{"formula": "In-Ga-O in the amorphous phase (In:Ga at. ratio 1:1)", "case": "O atom (neighbours In at 2.05 Å (which has 4 O), In at 2.28 Å (6 O), In at 2.29 Å (6 O), In at 2.56 Å (7 O); 3.61 Å from the defect) at an O vacancy holding two H (charge 0; as two H on metals; the missing O was bonded to 3 In and 1 Ga; nearest metals In at 1.9 Å, In at 2.1 Å, Ga at 2.4 Å, In at 2.5 Å and In at 3.9 Å)", "xc": "r2SCAN ΔSCF", "remark": "not checked against measurements; a learned potential made the glass", "core-level O 1s binding-energy shift (relative to its element's mean in the defect-free film) [eV]": -0.42}
{"formula": "monoclinic ZrO2", "sg": "P21/c", "case": "Sc on Zr's site, charge +1, spin 1, about C1 symmetry, nucleus: O with 1 Sc at 2.19 Å and 2 Zr at 2.19 to 2.30 Å, 2.73 Å from the atom with the most spin", "xc": "HSE", "remark": "a lower, rearranged state exists", "principal ¹⁷O hyperfine value (smallest in size) [MHz]": 28.5, "principal ¹⁷O hyperfine value (middle in size) [MHz]": 36.8, "principal ¹⁷O hyperfine value (largest in size) [MHz]": -143, "core-polarization part of the isotropic ¹⁷O hyperfine coupling [MHz]": 53.2}